First-principles data

| crystal | symmetry | system | method | remark | result |
|---|---|---|---|---|---|
| an isolated pair of neutral Y and Ru atoms | - | lowest electronic state found, relative to the separate atoms | scalar-relativistic r²SCAN | not checked against measurements | potential energy of interaction with the atoms 0.3 Å apart 10311.9 eV; potential energy of interaction with the atoms 0.35 Å apart 6986.4 eV; potential energy of interaction with the atoms 0.4 Å apart 4971.4 eV; potential energy of interaction with the atoms 0.45 Å apart 3493.2 eV; potential energy of interaction with the atoms 0.5 Å apart 2506.7 eV; potential energy of interaction with the atoms 0.6 Å apart 1402.2 eV |
| CHC(O)O* → CC(O)O* + H* on Mo(110) | - | - | rev-vdW-DF2 | not checked against measurements | energy change of the surface reaction, each species adsorbed on its own -0.27 eV |
| gas-phase ligand exchange Mo(CH2CHCH2)Cp(CO)2 + Zn(C2H5)2 → Mo(C2H5)Cp(CO)2 + Zn(CH2CHCH2)(C2H5) | - | - | PW6B95-D3(BJ)//ωB97X-D3(BJ) | not checked against measurements | TS enthalpy at 298 K relative to separated reactants (singlet pathway, step 1 of 2) 110.7 kJ mol⁻¹ |
| alpha-quartz silica | - | Ge-on-Si substitution, charge -1, spin 1/2, about C1 symmetry, nucleus: Si with 4 O at 1.58 to 1.63 Å, 3.22 Å from the atom with the most spin | r²SCAN on HSE06 geometries | a lower, rearranged state exists; the isotropic part lacks core polarization | isotropic hyperfine interaction with the ²⁹Si nucleus -27.3 MHz; ²⁹Si anisotropic hyperfine parameter b (with A∥ = a + 2b) -1.21 MHz |
| Nb4N3 | I4/mmm, no. 139 | Co diffusing by the vacancy mechanism, on Nb's site, paired with a vacancy of Nb | optB86b-vdW on r²SCAN geometries | the same calculation in r2SCAN missed its lab check; a lower path may be missing | diffusion activation energy at constant vacancy concentration 2.83 eV |
| GeNb3S6 | P63/mcm, no. 193 | r2SCAN structure | LAK + Boltzmann transport with a constant mean free path | not checked against measurements | transverse ordinary magnetoresistance Δρ/ρ_0 (three-axis mean, B × mean free path = 100 T·nm) 1.9 %; transverse ordinary magnetoresistance Δρ/ρ_0 (three-axis mean, B × mean free path = 1000 T·nm) 48 %; longitudinal orbital magnetoresistance Δρ/ρ at Bℓ = 100 T nm, averaged over three axes 0.17 %; longitudinal orbital magnetoresistance Δρ/ρ at Bℓ = 1000 T nm, averaged over three axes 1.0 % |
| Mo(NH2)Cl3* → Mo(HCl)(NH)Cl2* on the Mo/N-terminated β-Mo2N(001) surface | - | - | harmonic transition-state theory on RPBE//rev-vdW-DF2 | - | log10 of the rate constant of the forward reaction in s⁻¹ at 200 °C -11.1; log10 of the rate constant of the forward reaction in s⁻¹ at 300 °C -6.7; log10 of the rate constant of the forward reaction in s⁻¹ at 400 °C -3.5; log10 k_b(300 °C) in s⁻¹, backward reaction 10.5 |
| diamond cubic silicon | Fd-3m, no. 227 | substitutional Te, charge +1, spin 1/2, about Td symmetry, nucleus: Si with 4 Si at 2.35 to 2.36 Å, 5.76 Å from the atom with the most spin, mean of 12 alike | r²SCAN on HSE06 geometries | probably depends on the cell's size; sensitive to the k-mesh | atomic spin population (Voronoi partitioning) 0.005 electrons |
| amorphous indium gallium zinc oxide with an atomic ratio of In:Ga:Zn = 1:2:1 | - | O atom (bonded to 1 Ga and 2 Zn; to 1 Ga and 3 Zn without the defect; 3.81 Å from the defect) at an O vacancy (charge +2; the missing O was bonded to 3 Ga; nearest metals Ga at 2.0 Å, Ga at 2.1 Å, Ga at 2.2 Å, Zn at 2.7 Å and Zn at 3.1 Å) | LAK on r²SCAN geometries | such values missed their lab check; a learned potential made the glass | nuclear quadrupole coupling constant C_Q of ¹⁷O 3.09 MHz |
| gaseous RhHCl2⁻ | - | doublet, anion of: dichlorohydridorhodium | ωB97X-D3(BJ) | - | ZPVE 0.229 eV |
| fluorine substituting for oxygen in amorphous indium gallium zinc oxide (In:Ga:Zn = 2:2:1) | - | charge -1, as a fluoride ion, with two electrons trapped near it, with F bonded to Ga at 1.81 Å, In at 2.16 Å | DFT (r2SCAN) | a learned potential made the glass; in a larger cell the conduction band may take its electrons | highest local vibrational mode frequency of the defect (harmonic, frozen host) 558 1/cm; atoms-in-molecules (AIM) charge on that fluorine atom -0.80 e |
| gallium zinc oxide (amorphous, 5 Ga per 1 Zn) | - | Ga atom (bonded to 5 O at 1.86 to 2.08 Å), defect-free, quenched sample 2 | r²SCAN with semicore states | such values missed their lab check; a learned potential made the glass | ⁷¹Ga quadrupole coupling C_Q (eQV_zz/h) -18.4 MHz |
| Cl-terminated Ge(100)-(2×1) (one Cl per dimer atom) | - | surface Ge atom (bonded to Cl and 3 Ge; 2.0 Å below the surface's top heavy atom; one of 8 alike) | r²SCAN+rVV10 | - | d_Ge-Cl 2.15 angstrom; minimum Ge–Ge bond length 2.45 angstrom; length of the longest germanium–germanium bond 2.52 angstrom |
| nitrogen substituting for oxygen in amorphous indium gallium zinc oxide (In:Ga:Zn = 2:3:1) | - | at an O site originally bonded to Ga at 1.86 Å, Ga at 2.06 Å, In at 2.20 Å, In at 2.23 Å | DD-PBE0 | a learned potential made the glass; not checked against measurements, and a related check on crystals missed; one site in one model | reaction energy ΔE for V_O (charge 0) + ½N2 → filled site (charge -1) with E_F at the conduction band minimum (negative if favourable) -1.27 eV; reaction energy ΔE for V_O (charge +2) + ½N2 → filled site (charge -1) with E_F at the conduction band minimum (negative if favourable) -2.58 eV |
| non-crystalline TiO2 with 4.1 surface OH groups per square nanometer | - | reaction HfI4 → HfI3* + I*, 1.46 nm² cell | r²SCAN+rVV10 | one patch of a glass that a learned potential made | d_TS(Hf–O) of the bond formed in the reaction 2.04 angstrom; d_TS(I–Ti) of the bond formed in the reaction 2.74 angstrom; d_TS(Hf–I) of the bond cleaved in the reaction 3.89 angstrom; lower bound on the saddle-point imaginary frequency 21 1/cm |
| 3C-silicon carbide | - | Sr-on-C substitution, charge +4 | hybrid DFT (HSE06) | from a small supercell, whose images affect the defect strongly; rough, as an atom is too loosely held to be harmonic | Sr–Si stretching force constant for the 4 nearest Si neighbors 7.8 eV/Å² |
| MgO(111) pre-hydroxylated to 13.1 bridging OH per nm², with 8.7 HF per nm² subsequently adsorbed | - | removal of one surface atom as H2O(g), 0.92 nm² cell | RPBE//r²SCAN+rVV10 | not checked against measurements; a rebuilt layer, which a real surface needn't reach; an upper bound | E_rem, lowest value among the sites found, any ligands sourced from the surface 0.68 eV |
| the gas-phase dissociative ionization e⁻ + SnMe3(OPh) → SnMe3 + OPh⁺ + 2 e⁻ | - | - | PBE0-D3(BJ)//ωB97X-D3(BJ) | not checked against measurements | thermochemical threshold at 0 K 11.53 eV |
| the reaction CH3N(C)CH2C* + O* → CH3N(C)CHC* + OH* on Ni(111) | - | - | harmonic transition-state theory on r²SCAN+rVV10//rev-vdW-DF2 | the same calculation in rev-vdW-DF2 missed its lab check on barriers | log10 of the forward rate constant in s⁻¹ at 200 °C, per site at unit coverages 4.2; log10 of the forward rate constant in s⁻¹ at 300 °C, per site at unit coverages 5.7; log10 of the forward rate constant in s⁻¹ at 400 °C, per site at unit coverages 6.8; log10 of the reverse rate constant in s⁻¹ at 300 °C, per site at unit coverages 4.8 |
| Sn5Na | P-421m, no. 113 | r2SCAN structure | r²SCAN+SOC | - | (ρ₀λ)_a, constant mean free path 21.5 ×10⁻¹⁶ Ω m²; ρ₀λ product along c (constant mean free path approximation) 326 ×10⁻¹⁶ Ω m²; resistivity scaling figure of merit ρλ (constant-λ approximation, from orientation-averaged σ) 31.3 ×10⁻¹⁶ Ω m² |
| amorphous indium gallium zinc oxide with an atomic ratio of In:Ga:Zn = 2:1:2 | - | In atom (bonded to 6 O at 2.11 to 2.30 Å), defect-free, quenched sample 3 | r²SCAN with semicore states | such values missed their lab check, which had only other elements; a learned potential made the glass | C_Q(¹¹⁵In) 212 MHz |
| reaction cyclo[C(CCH)CCHCHCH]* → cyclo[C(C)CCHCHCH]* + CH* on Ni/Si-terminated NiSi(111) | - | - | harmonic transition-state theory on rev-vdW-DF2 | this method missed its lab check on barriers; the surface itself rearranges; a much lower path may exist | log10 of the reverse rate constant in s⁻¹ at 300 °C, per site at unit coverages -0.9 |
| F-terminated m-ZrO2(-111) (18.0 F nm⁻²) | - | reaction ZrI3* + F* + HI(g) → ZrI4* + HF(g) at a top Zr atom (originally bonded to already come out onto the surface, 6.4 Å from its site, and has 6 F), in a rebuilt form of the surface, 1.33 nm² cell | ωB97M-V//r²SCAN+rVV10 | not checked against measurements; a state may be metastable; includes a rearrangement of the surface; the surface has many rebuilt forms, and lower ones may exist; the surface is metastable, as it has a lower form | energy of reaction for ligand uptake 0.48 eV |
| clean (110) surface of RuAl | - | C atom (in C8H12Pt; bonded to 3 H and Pt) of reacted Pt(MeCp)Me3 (split into C8H12Pt (on Al and Ru), CH3 (on Al and Ru) and H (on Ru)), coverage 1.00 per nm² | PBEsol ΔSCF on r²SCAN+rVV10 geometries | its lab check passed, but had no case like this; other products may be lower | C 1s core-level binding energy relative to E_F (calibrated against one experimental peak) 283.42 eV |